First-principles data

At the HSE06 level, the Fe(Ga)–Li(Ga) center in wurtzite gallium(III) nitride (P63mc, #186) (charge 0, spin 5/2, about C1 symmetry, nucleus: Ga with 4 N at 1.93 to 1.96 Å, 3.2 Å from the atom with the most spin) (remark: the ground state is unsure; may be spin-contaminated; the isotropic part lacks core polarization) shows a gallium-69 hyperfine parameter along the principal axis of weakest coupling of 16.9 MHz, a ⁶⁹Ga principal hyperfine coupling constant (second largest in magnitude) of 17.5 MHz and a largest-magnitude principal value of the ⁶⁹Ga hyperfine tensor of 22.5 MHz.

According to HSE06, Ti on Ga's site next to a vacancy of Ga in β-Ga2O3 (C2/m) (charge +1, spin 1/2, on the Ga site with 4 O at a mean 1.84 Å and the Ga site with 4 O at a mean 1.84 Å, about C2 symmetry, nucleus: Ga with 6 O at 1.92 to 2.10 Å, 1.99 Å from the atom with the most spin, mean of 4 alike) (remark: the ground state is unsure; may be spin-contaminated; the isotropic part lacks core polarization) has a gallium-69 hyperfine parameter along the principal axis of weakest coupling of -80.7 MHz, a ⁶⁹Ga principal hyperfine coupling constant (second largest in magnitude) of -81.0 MHz and a largest-magnitude principal value of the ⁶⁹Ga hyperfine tensor of -83.0 MHz.